Calculated properties

## Rh3PtB2 (Pm)
DFT-r2SCAN results
rhodium 4d density of states at the Fermi energy per eV per rhodium atom: 0.94
platinum 5d density of states at the Fermi energy per eV per platinum atom: 0.48
boron 2p density of states at the Fermi energy per eV per boron atom: 0.079

## Y₆Pt₂Te₃S (C2/m, monoclinic)
r2SCAN+rVV10 results
yttrium 4d density of states at the Fermi energy per eV per yttrium atom: 0.70
platinum 5d density of states at the Fermi energy per eV per platinum atom: 0.061
tellurium 5s density of states at the Fermi energy per eV per tellurium atom: 0.006
tellurium 5p density of states at the Fermi energy per eV per tellurium atom: 0.10
sulfur 3p density of states at the Fermi energy per eV per sulfur atom: 0.038

## AgSn2SbSe4 (P2/m)
r2SCAN+rVV10 results
silver 4d density of states at the Fermi energy per eV per silver atom: 0.053
tin 5s density of states at the Fermi energy per eV per tin atom: 0.075
tin 5p density of states at the Fermi energy per eV per tin atom: 0.071
antimony 5s density of states at the Fermi energy per eV per antimony atom: 0.006
antimony 5p density of states at the Fermi energy per eV per antimony atom: 0.16
selenium 4p density of states at the Fermi energy per eV per selenium atom: 0.11

## zirconium cobalt silicide (Zr₂Co₂Si) (Cmmm, orthorhombic)
DFT-r2SCAN results
zirconium 4d density of states at the Fermi energy per eV per zirconium atom: 0.85
cobalt 3d density of states at the Fermi energy per eV per cobalt atom: 0.60
silicon 3p density of states at the Fermi energy per eV per silicon atom: 0.36